DFT (r2SCAN) run on Au₇InAl₂ (I4/mmm, no. 139) finished: magnitude of C_Q(Al) = 3.12 MHz, highest pure quadrupole resonance frequency of aluminum = 0.936 MHz
r2SCAN+U+rVV10 run on CoGa₂Br₆Cl₂ (C2/m, no. 12) finished: magnitude of C_Q(Ga) = 18.2 MHz, highest pure quadrupole resonance frequency of gallium = 9.21 MHz, electric field gradient V_zz at Cl = 16.8 ×10²¹ V/m², EFG asymmetry parameter η at the Cl site = 0.36, magnitude of C_Q(Cl) = 33.3 MHz, highest pure quadrupole resonance frequency of chlorine = 17.0 MHz
DFT (r2SCAN) run on ordered Hf₀.₅Zr₀.₅O₂ (P1̄, no. 2) finished: magnitude of C_Q(Zr) = 23.9 MHz, highest pure quadrupole resonance frequency of zirconium = 7.17 MHz
r2SCAN+rVV10 run on CsNaTiTe₃ (C2/c, no. 15) finished: magnitude of C_Q(Na) = 0.427 MHz, highest pure quadrupole resonance frequency of sodium = 0.214 MHz, electric field gradient V_zz at Ti = -1.23 ×10²¹ V/m², EFG asymmetry parameter η at the Ti site = 0.65, magnitude of C_Q(Ti) = 7.36 MHz, highest pure quadrupole resonance frequency of titanium = 1.51 MHz
DFT (r2SCAN) run on Ca₂MnNi₄Ge₃ (P4̄m2, no. 115) finished: magnitude of C_Q(Mn) = 22.7 MHz, highest pure quadrupole resonance frequency of manganese = 6.81 MHz
DFT (r2SCAN) run on Pt₂CuGe (P4/mmm, no. 123) finished: magnitude of C_Q(Ge) = 16.6 MHz, highest pure quadrupole resonance frequency of germanium = 2.77 MHz
DFT (r2SCAN) run on Mg₂Ni₃Si (P6₃/mmc, no. 194) finished: magnitude of C_Q(Ni) = 10.8 MHz, highest pure quadrupole resonance frequency of nickel = 6.10 MHz, electric field gradient V_zz at Si = -3.54 ×10²¹ V/m², EFG asymmetry parameter η at the Si site = 0.00
DFT (r2SCAN) run on Hf₂InB (P6₃/mmc, no. 194) finished: magnitude of C_Q(In) = 528 MHz, highest pure quadrupole resonance frequency of indium = 87.9 MHz, electric field gradient V_zz at B = 0.20 ×10²¹ V/m², EFG asymmetry parameter η at the B site = 0.00, magnitude of C_Q(B) = 0.200 MHz, highest pure quadrupole resonance frequency of boron = 0.100 MHz
DFT (r2SCAN) run on Zr₃Ir₂PdZn₂Al (Amm2, no. 38) finished: magnitude of C_Q(Zn) = 7.93 MHz, highest pure quadrupole resonance frequency of zinc = 2.31 MHz, electric field gradient V_zz at Al = 0.92 ×10²¹ V/m², EFG asymmetry parameter η at the Al site = 0.40, magnitude of C_Q(Al) = 3.28 MHz, highest pure quadrupole resonance frequency of aluminum = 0.955 MHz
DFT (r2SCAN) run on RbHgBeF₆ (C2, no. 5) finished: magnitude of C_Q(Be) = 0.146 MHz, highest pure quadrupole resonance frequency of beryllium = 0.084 MHz
DFT (r2SCAN) run on SrCa₂Pd₈Pt (R3̄m, no. 166) finished: magnitude of C_Q(Ca) = 0.600 MHz, highest pure quadrupole resonance frequency of calcium = 0.129 MHz
DFT (r2SCAN) run on NpOS (P4/nmm, no. 129) finished: magnitude of C_Q(S) = 5.79 MHz, highest pure quadrupole resonance frequency of sulfur = 2.90 MHz
DFT (r2SCAN) run on CaZn₂GaSi (I4̄m2, no. 119) finished: magnitude of C_Q(Zn) = 14.6 MHz, highest pure quadrupole resonance frequency of zinc = 4.38 MHz, electric field gradient V_zz at Ga = -7.67 ×10²¹ V/m², EFG asymmetry parameter η at the Ga site = 0.00, magnitude of C_Q(Ga) = 31.7 MHz, highest pure quadrupole resonance frequency of gallium = 15.9 MHz
DFT (r2SCAN) run on MgZnHfO₄ (Imma, no. 74) finished: magnitude of C_Q(Zn) = 8.01 MHz, highest pure quadrupole resonance frequency of zinc = 2.19 MHz, electric field gradient V_zz at Hf = -16.7 ×10²¹ V/m², EFG asymmetry parameter η at the Hf site = 0.89, magnitude of C_Q(Hf) = 1357 MHz, highest pure quadrupole resonance frequency of hafnium = 266 MHz
DFT (r2SCAN) run on CaScSe₂ (P4/nmm, no. 129) finished: magnitude of C_Q(Sc) = 9.68 MHz, highest pure quadrupole resonance frequency of scandium = 2.08 MHz
r2SCAN+rVV10 run on ordered Na₀.₅Li₀.₅SrBr₃ (R3, no. 146) finished: magnitude of C_Q(Li) = 0.0051 MHz, highest pure quadrupole resonance frequency of lithium = 0.0025 MHz